Ba2CaRuS6 (barium calcium ruthenium sulfide) (space group I4/m) / r2SCAN / elastic constant C33 104.5 GPa / elastic constant C44 18.14 GPa / Poisson's ratio (Hill average) 0.303 / longitudinal speed of sound in a polycrystal 4.920 km/s / transverse speed of sound in a polycrystal 2.616 km/s / elastic Debye temperature 301.6 K
NaAgCdGeSe4 (space group I-4) / r2SCAN / theoretical smallest direct gap 1.297 eV